First-principles data

## Zn segregated at the Σ9 (114)[1-10] symmetric tilt grain boundary in bcc W, substituting on the most compressed W site, one solute atom per 0.85 nm²
r2SCAN meta-GGA results
remark: this method missed its lab check
segregation energy relative to a substitutional site in bulk W (negative = favorable segregation): -0.97 eV